{"formula": "HoY3N4", "sg": "Pm-3m, #221", "xc": "GGA-PBEsol", "volume [Å³/atom]": 14}